Rb<sub>2</sub>NaMnF<sub>6</sub>, (100)-oriented slab, ~12 Å thick; AM05; electron affinity: 3.97 eV
SrMg<sub>5</sub>In<sub>6</sub>, (010)-oriented slab, approximately 7 Å in thickness, {110}-oriented with respect to the parent tetragonal axes; MGGAC; work function: 3.88 eV
tetragonal TiAl<sub>2</sub> in #139; DFT (LDA); density of states within about 0.4 eV of the Fermi level: 0.657 states/eV per atom
PdGeS<sub>3</sub>, In<sub>Pd</sub> in a sheet, on 1 of 4 sublattice sites; DFT (r2SCAN) (remark: doubtful); work function: 4.99 eV
rhombohedral RuNiCu<sub>2</sub> (11-20) in #160, 3.9 Å thick layer; DFT (PBEsol); density of states within about 0.2 eV of the Fermi level: 1.134 states/eV per atom; spin polarisation near the Fermi level: -25.62 %; largest spin moment on one atom: 0.444 μB
PtNi2Ga in I-4m2, neutral Ni vacancy (site 1 of 2), 32-atom cell, from the pure elements; MS-PBEl (remark: doubtful: it includes the strain energy of another functional's geometry); formation energy: 1.04 eV
tetragonal Ti<sub>2</sub>W<sub>2</sub>CN (100) in #119, 8.4 Å thick layer; DFT (r2SCAN); work function: 3.93 eV
Sr3PbTe4 in P4/mmm, (110) surface, 6.6 Å film; vdW-DF2; electron affinity: 3.12 eV
tetragonal TaW<sub>2</sub>Mo<sub>4</sub> in #107, neutral Ta<sub>W</sub> (8-fold site), cell size N<sub>atoms</sub> = 35; AM05; density of states within about 0.4 eV of the Fermi level: 0.468 states/eV per atom
tetragonal TiV<sub>2</sub>Sn in #131; OFR2 (remark: doubtful: it includes the strain energy of another functional's geometry); formation energy: -0.12 eV per atom
Cs2Pd2CoS4 in Fmmm, neutral O interstitial, 36-atom cell; r2SCAN+rVV10; net spin moment of the cell: 4 μB; largest spin moment on one atom: 1.096 μB
low quartz (SiO<sub>2</sub>), Er<sub>Si</sub>, on 1 of 9 sublattice sites; DFT (PBEsol); lattice constant a: 5.228 Å; lattice constant c: 5.532 Å; mean distance from the doped site to its 4 nearest neighbours: 2.043 Å; change in volume per atom: 8.323 %
BaSrCd2 in R3m; DFT (r2SCAN); volume: 42.6 Å³ per atom
monoclinic PtNiCu<sub>6</sub> (010) in #12, 9.1 Å thick layer; WC (remark: doubtful); density of states within about 0.2 eV of the Fermi level: 0.539 states/eV per atom
Zn2Sn2PSb3 in C2, In substituting for Zn, 1 in 8; optB86b-vdW (remark: doubtful: it includes the strain energy of another functional's geometry); substitution energy: 0.36 eV
cubic ordered Al<sub>0.75</sub>In<sub>0.25</sub>N in #221; PBEsol+D3(BJ) (remark: doubtful: it includes the strain energy of another functional's geometry); formation energy: -0.84 eV per atom
Cu7Zn2 in P-62m, neutral Cu vacancy (11-fold site), 27-atom cell, Zn-rich; DFT (r2SCAN); formation energy: 0.93 eV
hexagonal Mg<sub>3</sub>BN<sub>3</sub>, Ge<sub>B</sub>, on 1 of 8 sublattice sites; GAM; net spin moment of the cell: 1 μB; largest spin moment on one atom: 0.234 μB
monoclinic BaCuBiSe<sub>3</sub> (010) in #11, 4.2 Å thick layer; HSEsol; ionization potential: 4.91 eV
tetragonal Ba<sub>2</sub>SrZn in #123, neutral Zn<sub>i</sub>, 32-atom simulation cell, with respect to the elemental phases; DFT (r2SCAN); formation energy: -0.09 eV
Ba2MgF6 in P-3m1, (10-10) surface, 5.0 Å film; hybrid DFT (HSE06); ionization potential: 6.85 eV
Sc2ZrNiCu2Al3 in Amm2; DFT (r2SCAN); volume: 16.2 Å³ per atom
CaTi2O4-type MgAl<sub>2</sub>O<sub>4</sub>, Ni<sub>Mg</sub>, on 1 of 6 sublattice sites; DFT (r2SCAN); theoretical widest gap near the Fermi level: 2.492 eV; theoretical gap between filled and empty levels: 2.492 eV
AlP<sub>3</sub>, (10-11)-oriented slab, ca. 10 Å thick, outermost aluminum exchanged for gallium; DFT (PBEsol); ionization potential: 4.64 eV
hexagonal Ba<sub>7</sub>F<sub>12</sub>Cl<sub>2</sub> in #174, Br<sub>Cl</sub> (18-fold site), on 1 of 4 sublattice sites; DFT (r2SCAN); lattice constant a: 10.65 Å; lattice constant c: 4.186 Å; mean distance from the doped site to its 18 nearest neighbours: 3.530 Å; change in volume per atom: 0.732 %
orthorhombic CoNi<sub>2</sub> (001) in #71, 11.0 Å thick layer; PBEsol+DMFT; largest lasting moment of a d shell in the paramagnet: 1.173 μB; largest instantaneous moment of a d shell: 1.710 μB; mass enhancement of the quasiparticles: 2.746
orthorhombic ordered Sn<sub>0.6</sub>Si<sub>0.2</sub>Ge<sub>0.2</sub> in #74; optB86b-vdW; density of states within about 0.4 eV of the Fermi level: 0.130 states/eV per atom
hexagonal Pd<sub>3</sub>Cd in #194; hybrid DFT (HSE06); bulk modulus: 139 GPa
monoclinic FeCo<sub>2</sub>AlC in #10, Ni<sub>Fe</sub>, on 1 of 6 sublattice sites; r2SCAN+rVV10; density of states within about 0.4 eV of the Fermi level: 0.509 states/eV per atom; spin polarisation near the Fermi level: -27.81 %; net spin moment of the cell: 22.2 μB; largest spin moment on one atom: 2.214 μB
rhombohedral Ti<sub>2</sub>NAs in #160; DFT (LDA); theoretical band gap: 0.00 eV
CaCu2O3 in Pmmn, Ag substituting for Cu, 1 in 16; PET-OMAD-S (machine-learned potential); substitution energy: 1.06 eV
Y<sub>4</sub>Ru<sub>3</sub>Ni, (100)-oriented slab, ~7 Å slab cut parallel to {110} of the cubic parent structure, with Co occupying the outermost Ni sites; DFT (PBEsol); mean distance to the nearest neighbour: 2.816 Å; height between the outermost atoms: 4.901 Å; distance from a replaced site to the nearest atom of the rest of the film: 2.714 Å